Calculated properties

| compound | space group | case | functional | result | experiment |
|---|---|---|---|---|---|
| MnPdAsCl | P3m1 | at 4 GPa | PBEsol | a-axis lattice constant 3.320 Å; unit-cell edge length c 6.749 Å; volumetric mass density 7.006 g/cm3; average distance from each atom to its closest neighbor 2.427 Å; average distance from the Pd site to its 7 nearest neighbors 2.738 Å | - |
| ZrMoC$_{2}$ | #123 | - | r2SCAN | a-axis lattice constant 3.212 Å; unit-cell edge length c 4.491 Å; volumetric mass density 7.572 g/cm3; average distance from each atom to its closest neighbor 2.245 Å; shortest C–neighbor distance in the first coordination shell 2.245 Å; maximum first-shell bond length around carbon 2.271 Å | - |
| beta-Ge3N4 | P63/m | -1.5% uniaxial strain along [0001] | PBEsol | a-axis lattice constant 8.121 Å; unit-cell edge length c 3.052 Å; volumetric mass density 5.220 g/cm3; average distance from each atom to its closest neighbor 1.839 Å; shortest Ge–neighbor distance in the first coordination shell 1.838 Å; maximum first-shell bond length around germanium 1.858 Å | unstrained Ge3N4 (phase not stated): density 5.25 g/cm³ (300 K); unstrained Ge3N4 (β, P63/m): a = 8.038, c = 3.074 Å |
| CoNi$_{3}$ | #139 | - | PBEsol | a-axis lattice constant 3.460 Å; unit-cell edge length c 6.974 Å; volumetric mass density 9.350 g/cm3; average distance from each atom to its closest neighbor 2.446 Å; shortest Co–neighbor distance in the first coordination shell 2.446 Å; maximum first-shell bond length around cobalt 2.456 Å | - |
| ZnGeCSe | I212121 | at 5 GPa | PBEsol | a-axis lattice constant 4.828 Å; unit-cell edge length b 5.034 Å; unit-cell edge length c 10.44 Å; volumetric mass density 5.995 g/cm3; average distance from each atom to its closest neighbor 2.068 Å; shortest Ge–neighbor distance in the first coordination shell 1.927 Å | - |
| Ca3Ni7Si4 | Pnnm | - | PBE | a-axis lattice constant 8.759 Å; unit-cell edge length b 12.28 Å; unit-cell edge length c 3.892 Å | - |
| Tl$_{2}$SnTe$_{3}$ | #12 | -1.2% biaxial strain in the (001) plane | rev-vdW-DF2 | a-axis lattice constant 24.07 Å; unit-cell edge length b 4.311 Å; unit-cell edge length c 8.109 Å; volumetric mass density 7.199 g/cm3; average distance from each atom to its closest neighbor 2.993 Å; shortest Te–neighbor distance in the first coordination shell 2.759 Å | unstrained Tl2SnTe3 (orthorhombic, Pnma): density 7.53 g/cm³ (directly measured) |
| CoBC | #187 | at 3 GPa | PBE | a-axis lattice constant 2.729 Å; unit-cell edge length c 3.552 Å; volumetric mass density 5.925 g/cm3; average distance from each atom to its closest neighbor 1.842 Å; shortest Co–neighbor distance in the first coordination shell 2.374 Å; maximum first-shell bond length around cobalt 2.374 Å | - |
| ordered ZnSn$_{0.5}$Si$_{0.25}$Ge$_{0.25}$O$_{3}$ | #146 | at 5 GPa | PBE | a-axis lattice constant 5.132 Å; unit-cell edge length c 26.89 Å; volumetric mass density 6.429 g/cm3; average distance from each atom to its closest neighbor 1.908 Å; shortest Zn–neighbor distance in the first coordination shell 1.970 Å; maximum first-shell bond length around zinc 2.008 Å | - |
| Co$_{4}$NiSi$_{10}$ | #139 | -3% biaxial strain in the (110) plane | PBEsol | a-axis lattice constant 3.782 Å; unit-cell edge length c 25.83 Å; volumetric mass density 5.183 g/cm3; average distance from each atom to its closest neighbor 2.279 Å; shortest Co–neighbor distance in the first coordination shell 2.266 Å; maximum first-shell bond length around cobalt 2.304 Å | - |
| Co$_{4}$InBi | #187 | at 3 GPa | PBEsol | a-axis lattice constant 4.287 Å; unit-cell edge length c 5.163 Å; volumetric mass density 11.31 g/cm3; average distance from each atom to its closest neighbor 2.464 Å; shortest Co–neighbor distance in the first coordination shell 2.443 Å; maximum first-shell bond length around cobalt 2.824 Å | - |
| ZrMoCS | P-6m2 | +0.5% biaxial strain in the (0001) plane | PBEsol | a-axis lattice constant 3.365 Å; unit-cell edge length c 22.81 Å; volumetric mass density 6.869 g/cm3; average distance from each atom to its closest neighbor 2.324 Å; shortest C–neighbor distance in the first coordination shell 2.146 Å; maximum first-shell bond length around carbon 2.307 Å | - |
| RuNiAl$_{3}$ | #107 | - | PBE | a-axis lattice constant 3.086 Å; unit-cell edge length c 14.05 Å; volumetric mass density 5.976 g/cm3; average distance from each atom to its closest neighbor 2.533 Å; shortest Ru–neighbor distance in the first coordination shell 2.529 Å; maximum first-shell bond length around ruthenium 3.086 Å | - |
| ScInAlN$_{3}$ | #156 | +1% biaxial strain in the (0001) plane | PBEsol | a-axis lattice constant 3.153 Å; unit-cell edge length c 7.577 Å; volumetric mass density 5.823 g/cm3; average distance from each atom to its closest neighbor 2.183 Å; shortest N–neighbor distance in the first coordination shell 2.121 Å; maximum first-shell bond length around nitrogen 2.319 Å | - |
| stannite Cu2CdSnSe4 | I-42m | at 4 GPa | r2SCAN | a-axis lattice constant 5.749 Å; unit-cell edge length c 11.23 Å; volumetric mass density 6.029 g/cm3; average distance from each atom to its closest neighbor 2.424 Å; shortest Se–neighbor distance in the first coordination shell 2.372 Å; maximum first-shell bond length around selenium 2.613 Å | Cu2CdSnSe4 (tetragonal, I-42m) at ambient pressure: a = 5.826 Å, density 5.76 g/cm³ |
| NbRu2IrO8 | Cmm2 | +2% uniaxial strain along [001] | LDA | a-axis lattice constant 6.360 Å; unit-cell edge length b 6.485 Å; unit-cell edge length c 6.168 Å; volumetric mass density 8.032 g/cm3; average distance from each atom to its closest neighbor 1.947 Å; shortest Ru–neighbor distance in the first coordination shell 1.912 Å | - |